tetragonal CrMnRh4Al2 [P4/mmm] was studied in SevenNet-l3i5 (machine-learned potential), where its volume equals 13.8 A^3/atom.

Within r2SCAN+rVV10, V3Cu [Cmmm] is found to have a volume of 12.7 A^3/atom.